Computed values

Formula & Space group & Case & Method & Remark & Calculated band gap [eV] \\
\hline
Hg(NO3)I & Pnma & - & DFT-HSE06 & - & 3.69 \\
CaF2-type CoSi$_2$ & - & without spin polarization & DFT-r2SCAN & - & 0.00 \\
Hf$_2$LaN$_{10}$Ta$_2$Y$_3$ & Amm2, #38 & - & DFT-r2SCAN & - & 0.26 \\
CuGa$_7$Gd$_8$O$_{24}$ & P2$_1$/c, #14 & - & DFT-HSE06 & - & 2.69 \\
Ca2ErTaO6 & R3, no. 146 & - & DFT-HSE06 & 4f levels left out & 6.38 \\
HfS$_5$Y$_2$ & C2/c, #15 & - & DFT-HSE06 & - & 2.70 \\
ScGaO3 & R-3 & - & DFT-HSE06 & - & 6.20 \\
InIrSn & F-43m, #216 & - & DFT-r2SCAN & - & 0.00 \\